When RbH (P63/mmc) is calculated with DFT-PBEsol, the ε$_{∞}$ (isotropic average) is 2.984, the directionally averaged long-wavelength refractive index is 1.727 and the birefringence Δn (n$_{e}$ − n$_{o}$) is 0.030. We ran r2SCAN+D4 on Na$_{2}$LiAg$_{3}$C$_{6}$ (R32, No. 155) and found that its ε$_{∞}$ (isotropic average) is 3.578, its directionally averaged long-wavelength refractive index is 1.892 and its birefringence Δn (n$_{e}$ − n$_{o}$) is 0.465. When Ba$_{4}$Te$_{3}$O (Pm$\bar{3}$m, No. 221) is calculated with DFT-PBEsol (remark: doubtful), the ε$_{∞}$ (isotropic average) is 6.235 and the directionally averaged long-wavelength refractive index is 2.497. When KLu$_{2}$TaO$_{6}$ (C2/m, No. 12) is calculated with r2SCAN+D3(BJ), the ε$_{∞}$ (isotropic average) is 3.797 and the directionally averaged long-wavelength refractive index is 1.948. When Cs$_{2}$NaTaTe$_{2}$Se$_{2}$ (C2, No. 5) is calculated with DFT-PBEsol, the ε$_{∞}$ (isotropic average) is 4.934 and the directionally averaged long-wavelength refractive index is 2.221. When Zn$_{3}$SeTe$_{2}$ (Pmm2, No. 25) is calculated with DFT-PBEsol (remark: doubtful), the ε$_{∞}$ (isotropic average) is 8.696, the direction-averaged lattice contribution to the thermal conductivity at 300 K is 10.03 W/(m K), the Tr(κ$_{L}$)/3 at 300 K with zero isotopic mass variance is 10.33 W/(m K) and the directionally averaged long-wavelength refractive index is 2.949. When RhGaBr$_{6}$ (C2, No. 5) is calculated with N12, the ε$_{∞}$ (isotropic average) is 5.045 and the directionally averaged long-wavelength refractive index is 2.246. When Li$_{2}$CdSiS$_{2}$Te$_{2}$ (Fmm2, No. 42) is calculated with r2SCAN+D3(BJ) (remark: doubtful), the ε$_{∞}$ (isotropic average) is 5.612 and the directionally averaged long-wavelength refractive index is 2.369.